First-principles data

Hf3Si2 (space group P4/mbm, #127), beryllium replacing silicon (Be_Si), substitution level 1/12 by HSE06 (remark: doubtful: it includes the strain energy of another functional's geometry) => substitution energy E_sub 1.86 eV
InAg3Au (space group R3m, #160), zinc replacing indium (Zn_In), substitution level 1/7 by r2SCAN => lattice parameter along the a axis 2.993 Å, lattice parameter c 35.32 Å, average bond length at the dopant site (12 nearest neighbors) 2.942 Å, ΔV_atom/V_atom -1.768 %
GaMo2C MAX phase (space group P63/mmc, #194) by r²SCAN+D3(BJ) => near-Fermi-level density of states (DOS, window half-width ≈ 0.4 eV) 0.542 states/eV per atom
MgAs2, (001) film, ~8 Å thick, outermost As replaced by Bi by optB88-vdW => valence band maximum below the vacuum level 4.27 eV
Sn3AuCa3Ge2(10-10) slab (space group P-62m, #189), 13.0 Å thick layer by r2SCAN => ⟨dNN⟩ 2.896 Å, geometric slab thickness excluding atomic radii 11.44 Å, minimum atomic pair distance r_min 2.771 Å
Al2MgGeN4 (space group Pm, #6) by r2SCAN => lattice parameter along the a axis 5.068 Å, b-axis lattice constant 3.130 Å, lattice parameter c 5.571 Å
GaBiO3(11-20) slab (space group R-3, #148), 7.8 Å thick layer by PBEsol => computed minimum direct band gap 2.696 eV
SnNi9Cr2 (space group P4/mmm, #123), neutral nickel vacancy defect (Vac_Ni) (site 4 of 4), 48-atom supercell, referenced to the pure elements by PBEsol => energy of formation 1.56 eV
Ag3Pt5 (space group C2/m, #12) by TASK => near-Fermi-level density of states (DOS, window half-width ≈ 0.4 eV) 0.807 states/eV per atom
ordered Cs2K0.5Li0.5FeF6 (space group R-3m, #166), titanium replacing iron (Ti_Fe), substitution level 1/4 by PBEsol+DMFT => highest long-lived on-site d-electron moment in the paramagnetic (PM) phase 4.838 μB, highest instantaneous on-site magnetic moment of the d electrons 4.853 μB
ordered AlP0.75As0.25 (space group Amm2, #38), neutral arsenic vacancy defect (Vac_As), 32 atoms per supercell by r2SCAN => computed width of the largest electronic gap close to EF 0.855 eV
AuIn4Sb (space group R-3m), (11-20) surface, 6.9 Å film by r²SCAN+SOC => near-Fermi-level density of states (DOS, window half-width ≈ 0.2 eV) 0.425 states/eV per atom
GaAl3As4 (space group R3m), neutral Ga vacancy (site 2 of 2), 48-atom cell by PBEsol => computed width of the largest electronic gap close to EF 0.586 eV, computed HOMO-LUMO gap 0.000 eV; vs experimental value: undoped Ga0.25Al0.75As (alloy, F-43m): band gap = 2.0 eV (300 K, indirect, Schottky barrier photoresponse)
AlY2LaO6 (space group R3, #146) by PBEsol => calculated density 5.797 g/cm³, ⟨dNN⟩ 2.032 Å, lattice parameter along the a axis 5.686 Å, lattice parameter c 13.49 Å, mean Y–neighbor distance (6 nearest neighbors) 2.268 Å
PdNb4Ta5(101) slab (space group P4/mmm, #123), 12.8 Å thick layer by HSE06 (remark: doubtful: it includes the strain energy of another functional's geometry) => surface energy γ 2.62 J/m^2
BiY2O2 (space group I4/mmm, #139), chromium replacing bismuth (Cr_Bi), substitution level 1/5 by HSE06 => total magnetic moment per cell 4 μB, largest on-site spin moment 4.482 μB
Cd6Te5Se (space group I222) by HSE03 => computed energy band gap 0.77 eV
HfSc2Mg (space group P4/mmm, #123), neutral scandium vacancy defect (Vac_Sc), 48 atoms per supercell by optB88-vdW => near-Fermi-level density of states (DOS, window half-width ≈ 0.4 eV) 1.085 states/eV per atom
GaGe2Bi (space group I-42d, #122), arsenic replacing germanium (As_Ge), substitution level 1/16 by HSE06 => substitution energy E_sub -0.01 eV
Zn2InAl3O8 (space group R-3m), neutral Al-on-Zn antisite, 28-atom cell by r2SCAN => average outward relaxation of the first-neighbor shell around the defect -0.169 Å, maximum host-atom displacement 0.233 Å
Co4Ir(110) slab (space group I4/m, #87), 7.9 Å thick layer by PBEsol+SOC => magnetic moment 1.50 μB/atom
Sn2IrRhBa (space group P4/nmm, #129), neutral tin antisite on the rhodium site (Sn_Rh), 30-atom supercell, referenced to the pure elements by r²SCAN+SOC (remark: doubtful: it includes the strain energy of another functional's geometry) => energy of formation 1.12 eV
SnZn2Sc2(100) slab (space group P4/mbm, #127), 10.2 Å thick layer by r2SCAN => ⟨dNN⟩ 2.671 Å, geometric slab thickness excluding atomic radii 8.946 Å, minimum atomic pair distance r_min 2.424 Å
Ga2CdGeO6(001) slab (space group C2/c, #15), 7.9 Å thick layer by r2SCAN => valence band maximum below the vacuum level 6.89 eV